{"compound": "amorphous Ga-Zn-O with Ga:Zn = 1:5", "system": "Zn atom (neighbours O at 1.97, 1.99 and 2.03 Å; nearest metal Zn at 2.54 Å; 4.5 Å from the defect) with the most spin in its sphere at an O vacancy holding one H (charge 0; as H on metal; the missing O was bonded to 2 Ga and 1 Zn; nearest metals Ga at 1.9 Å, Ga at 2.1 Å, Zn at 2.5 Å, Zn at 2.8 Å and Zn at 2.8 Å)", "method": "LAK on r²SCAN geometries", "remark": "not checked against measurements; a learned potential made the glass; it may ionize in a larger cell; the isotropic part lacks core polarization; this form is never the stable one in HSE06", "isotropic ⁶⁷Zn hyperfine coupling [MHz]": 390, "principal ⁶⁷Zn hyperfine value (smallest in size) [MHz]": 377, "principal ⁶⁷Zn hyperfine value (middle in size) [MHz]": 382, "principal ⁶⁷Zn hyperfine value (largest in size) [MHz]": 410}
{"compound": "amorphous In-Zn-O with In:Zn = 5:1", "system": "O atom (bonded to 2 In and 2 Zn; 3.02 Å from the defect) at interstitial H (charge -1; as H on metal; nearest metals In at 1.8 Å, Zn at 1.9 Å, In at 2.8 Å, Zn at 2.9 Å and In at 2.9 Å)", "method": "LAK on r²SCAN geometries", "remark": "such values missed their lab check; a learned potential made the glass; usually not the lowest form at this charge", "quadrupole coupling C_Q of ¹⁷O [MHz]": -2.32}
{"compound": "MgZnSe2", "space_group": "P-4m2", "system": "Pt on Zn's site, an ordered alloy", "method": "r²SCAN+rVV10", "remark": "this charge state isn't settled", "distance from the Pt atom to its nearest neighbour, Se (charge +1) [Å]": 2.49, "displacement of the Pt atom from the lattice site (charge +1) [Å]": 0.01}
{"compound": "pyridine adsorbed on β-Si3N4(10-10) with 4.5 NH2 and 4.5 NH per nm²", "system": "coverage 0.76 per nm², intact", "method": "HSE06-D3//r²SCAN+rVV10", "remark": "not checked against measurements", "adsorption energy (negative if bound) [eV]": -0.71}
{"compound": "α-cristobalite SiO2(101) with a single-silanol density of 4.9 nm⁻²", "system": "band of the bend of OH bonded to Hf and Si (one mode per cell) at the reacting site after the step O-HfCl3* + Me2NNH2 → O-HfCl2(NHNMe2)* + HCl (earlier: HfCl4 binds at O-H and loses Cl as HCl), computational cell 1.6 nm² in area", "method": "DFT (PBEsol)", "remark": "not checked against measurements; the product may have lower forms", "infrared intensity (per cell, field normal to the surface) [km/mol]": 27}
{"compound": "the reaction O3* → O2* + O* on Ir(111) precovered with 1.9 hfac per nm²", "system": "1.61 nm² cell, hfac: hexafluoroacetylacetonate", "method": "optB88-vdW//rev-vdW-DF2", "remark": "the same calculation in rev-vdW-DF2 missed its lab check on clean surfaces' barriers; the layer rearranges into a higher form than its reference, and a lower one may exist; an adsorbed state may be short-lived; it may split as it lands; no saddle, as the path falls straight to the products; the top lies below the separated reactants or products", "energy of the proposed path's top above the adsorbed reactant [eV]": -0.06}
{"compound": "an In vacancy near the interface of pseudomorphic In0.5Ga0.5As on InP(001)", "system": "2.2 Å into the In0.5Ga0.5As from interface 1, at a site bonded to 4 As", "method": "HSE06 hybrid DFT", "remark": "one site in one model; a metastable level; a broken-symmetry spin state; this method missed its lab check", "transition level above valence band of In0.5Ga0.5As (-1/-2) [eV]": 0.35, "transition level below conduction band of In0.5Ga0.5As (-1/-2) [eV]": 0.16, "transition level above valence band of InP (-1/-2) [eV]": 0.81, "transition level below conduction band of InP (-1/-2) [eV]": 0.51}
{"compound": "Si(100)-(2×1):F with F–Si–Si–F dimers", "system": "C atom (in C6H15O3Si; bonded to 3 H and C; one of 3 alike) of reacted Si(OEt)4 (split into C6H15FO3Si (with F from the slab, with no bond to the surface) and C2H5O (on Si)), adsorption density 0.85 nm⁻²", "method": "PBEsol ΔSCF on r²SCAN+rVV10 geometries", "remark": "its lab check passed, but had no case like this; other products may be lower", "core-level C 1s binding energy (from the vacuum level of the adsorbate-free surface, calibrated to one measured line) [eV]": 290.23}